Computed values

| crystal | symmetry | system | method | result |
|---|---|---|---|---|
| tetragonal strontium copper fluoride (SrCuF$_{4}$) | No. 140 | double counting: following, bands: r2scan, kelvin: 600 | r²SCAN+DMFT at 600 K, paramagnetic | paramagnet's largest lasting local moment along one axis by DMFT 0.94 μB; largest instantaneous local moment along one axis by DMFT 0.97 μB |
| Ba3Zn2O5 | Cmce | - | DFT-r2SCAN | energy of formation -2.35 eV/atom |
| tetragonal cesium silver molybdenum sulfide (CsAgMoS$_{4}$) | No. 82 | - | r²SCAN+rVV10 | shear modulus 11 GPa; Young's modulus 28 GPa |
| Th5CdAlAs3 | Amm2 | - | DFT-r2SCAN | energy of formation -0.99 eV/atom |
| tetragonal Sr$_{2}$CrMn$_{2}$As$_{2}$O$_{2}$ | No. 139 | - | DFT-HSE06 | computed band gap 1.44 eV |
| tetragonal thorium chromium germanide (ThCr$_{2}$Ge$_{2}$) | No. 139 | (103) surface | DFT-PBEsol | surface energy 1.46 J/m2 |
| CoAlO3 | Fddd | no spin | r²SCAN+U | density 4.91 g/cm³ |
| orthorhombic TiVO$_{4}$(NO$_{3}$) | No. 54 | - | r²SCAN+rVV10 | net moment 0.00 μB/atom |